With MACE-MPA-0 (machine-learned potential), we obtain for KLa2NbO6 (R3) a formation energy of -3.08 eV per atom.
Calculations on NaLiSn4Cl10 (sodium lithium tin chloride) (I422) with r²SCAN+rVV10 (remark: doubtful: it includes the strain energy of another functional's geometry) yield a formation energy of -1.35 eV per atom.
Calculations on the Ba-Mg-Cd-Al compound Ba2MgCd4Al3 (P-4m2) with LAK (remark: doubtful: it includes the strain energy of another functional's geometry) yield a formation energy of -0.17 eV per atom.
With optB88-vdW, we obtain for the W-Ni compound WNi2 (C2/m) (remark: doubtful: it includes the strain energy of another functional's geometry) a formation energy of 0.00 eV per atom.
Calculations on the Ta-Zr-W compound Ta4Zr3W (P4/mmm) with PET-OMAD-S (machine-learned potential) yield a formation energy of 0.10 eV per atom.
Calculations on Ni2V2O7 (nickel vanadium oxide) (C2/c) with SOGGA (remark: not the ground state; doubtful: it includes the strain energy of another functional's geometry) yield a formation energy of -1.70 eV per atom.
With MS1, we obtain for Rb2LaYTe4 (rubidium lanthanum yttrium telluride) (P2/m) a formation energy of -1.55 eV per atom.
Calculations on La4SnPTe2 (P2/m) with HSE06 (remark: doubtful: it includes the strain energy of another functional's geometry) yield a formation energy of -1.63 eV per atom.
Calculations on the Mn-Au compound MnAu3 (I4/mmm) with PBEsol (remark: not the ground state) yield a formation energy of -0.01 eV per atom.
With SevenNet-l3i5 (machine-learned potential), we obtain for the Ta-Nb compound Ta8Nb3 (C2/m) a formation energy of -0.01 eV per atom.
With r²SCAN, we obtain for SrVF6 (strontium vanadium fluoride) (Fm-3m) a formation energy of -3.54 eV per atom.
Calculations on V2SnO6 (vanadium tin oxide) (P-31m) (spins ferromagnetic) with RPA@r²SCAN yield a formation energy of -2.23 eV per atom.
With PBEsol, we obtain for Rb4MoS4 (rubidium molybdenum sulfide) (P-43m) a formation energy of -0.86 eV per atom.
Calculations on Sn5ZnSe5Te (Pmm2) with SevenNet-l3i5 (machine-learned potential) yield a formation energy of -0.39 eV per atom.
Calculations on Sn4S5Se2Te (P3m1) with SOGGA (remark: doubtful: it includes the strain energy of another functional's geometry) yield a formation energy of -0.36 eV per atom.
With r²SCAN, we obtain for the Nb-Ru-Co compound Nb2Ru5Co (Pmmm) a formation energy of -0.13 eV per atom.
With r²SCAN, we obtain for W2MoO6 (tungsten molybdenum oxide) (P-31m) a formation energy of -1.94 eV per atom.
Calculations on In3P2As (Immm) with PBEsol yield a formation energy of -0.03 eV per atom.
With LDA, we obtain for Ca6In2O (Fm-3m) (remark: doubtful: it includes the strain energy of another functional's geometry) a formation energy of -0.98 eV per atom.
With MACE-MPA-0 (machine-learned potential), we obtain for the Ta-Pt-Ga compound TaPt6Ga (Cmmm) a formation energy of -0.60 eV per atom.
Calculations on Li6PO5I (F-43m) with HSE06 yield a formation energy of -2.22 eV per atom.
Calculations on the Hf-Mn-Co-Sn compound HfMnCoSn (F-43m) with HSE06 yield a formation energy of 0.15 eV per atom.
With optPBE-vdW, we obtain for Pd5CuP (palladium copper phosphide) (P4/mmm) a formation energy of -0.28 eV per atom.
Calculations on SnPb2Si13 (tin lead silicide) (P-42m) with HSE06 (remark: doubtful: it includes the strain energy of another functional's geometry) yield a formation energy of 0.19 eV per atom.